{"formula": "Cs2ClF", "sg": "R-3m", "xc": "r2SCAN+rVV10", "calculated minimum direct energy gap [eV]": 5.65}
{"formula": "S2O2Cl5", "sg": "R3", "xc": "r2SCAN+rVV10", "magnetization M [μ_B/atom]": 0.00}
{"formula": "Li2HfS3", "sg": "Immm, No. 71", "xc": "rev-vdW-DF2", "atomic volume [A^3/atom]": 17.3}
{"formula": "Mn6Fe3Si3O16", "sg": "C2, No. 5", "xc": "DFT (r2SCAN)", "atomic volume [A^3/atom]": 10.4}
{"formula": "layered LiCoO2", "sg": "R-3m", "case": "element: Li", "xc": "r2SCAN+U", "mean binding energy of lithium in the compound [eV/atom]": 4.30, "average open-circuit voltage (OCV) for full lithium removal [V]": 4.30, "volume expansion on Li insertion, relative to the empty host [%]": 1.5, "E_hull of the fully Li-depleted phase (that phase excluded from the hull) [meV per atom]": 186, "average voltage for full Li extraction [V]": 4.30}
{"formula": "ZrNb3", "sg": "Cmmm, No. 65", "xc": "DFT (r2SCAN)", "formation energy [eV/atom]": 0.08}
{"formula": "Li5Ta3S10", "sg": "Cm", "case": "no spin", "xc": "DFT (r2SCAN)", "formation energy [eV/atom]": -1.25}
{"formula": "Cs3Au3Bi2", "sg": "R-3m", "xc": "DFT (r2SCAN)", "atomic volume [A^3/atom]": 38.7}
{"formula": "sodium perrhenate (NaReO4)", "sg": "I41/amd, No. 141", "observed": "NaReO4 (I41/a): density = 5.24 g/cm³", "xc": "r2SCAN+rVV10", "crystallographic density Dx [g/cm3]": 5.07, "energy above the convex hull of competing phases [meV per atom]": 37, "E_coh per atom [eV/atom]": 5.38}
{"formula": "LiAgSnTe2", "sg": "P4/nmm, No. 129", "xc": "HSE06 with spin-orbit coupling", "calculated energy gap [eV]": 0.41}
{"formula": "CsZnCl3", "sg": "Pm-3m, No. 221", "xc": "r2SCAN+rVV10", "formation energy [eV/atom]": -1.81}
{"formula": "CaMnBi2", "sg": "P4/nmm", "observed": "band gap = 0 eV (a metal, no gap)", "xc": "hybrid DFT (HSE06)", "calculated energy gap [eV]": 0.00}
{"formula": "LaLuN2", "sg": "R-3m, No. 166", "xc": "hybrid DFT (HSE06)", "atomic volume [A^3/atom]": 15.9}
{"formula": "Sr(HSO4)2·H2O", "sg": "C2, No. 5", "xc": "r2SCAN+rVV10", "crystallographic density Dx [g/cm3]": 2.67, "energy above the convex hull of competing phases [meV per atom]": 33, "E_coh per atom [eV/atom]": 4.35}
{"formula": "CdSbO2F", "sg": "P4/nmm, No. 129", "xc": "DFT (r2SCAN)", "bulk modulus K [GPa]": 55}
{"formula": "manganese orthosilicate (Mn2SiO4)", "sg": "Fd-3m, No. 227", "xc": "DFT (r2SCAN)", "magnetization M [μ_B/atom]": 0.00}
{"formula": "Sc2SbS", "sg": "R-3m, No. 166", "xc": "DFT (PBE)", "magnetization M [μ_B/atom]": 0.00}
{"formula": "RbAuCl3", "sg": "C2/m, No. 12", "xc": "HSEsol", "calculated minimum direct energy gap [eV]": 2.09, "calculated band gap including spin-orbit coupling [eV]": 1.90, "crystallographic density Dx [g/cm3]": 4.35, "energy above the convex hull of competing phases [meV per atom]": -5}
{"formula": "Th3RhIr2P3", "sg": "P63/mmc, No. 194", "xc": "DFT (r2SCAN)", "magnetization M [μ_B/atom]": 0.00}
{"formula": "Mg2(SO4)(TeO3)", "sg": "P1, No. 1", "xc": "DFT (r2SCAN)", "atomic volume [A^3/atom]": 13.8}
{"formula": "K4Na5Li3Bi4", "sg": "P-43m, No. 215", "xc": "DFT (PBE)", "calculated minimum direct energy gap [eV]": 0.09}
{"formula": "BaIn2As2", "sg": "R-3m, No. 166", "xc": "DFT (PBE)", "magnetization M [μ_B/atom]": 0.00}
{"formula": "KSrTaO4", "sg": "P1", "xc": "hybrid DFT (HSE06)", "atomic volume [A^3/atom]": 17.9}
{"formula": "BaAgSn", "sg": "P-6m2, No. 187", "xc": "DFT (r2SCAN)", "atomic volume [A^3/atom]": 30.9}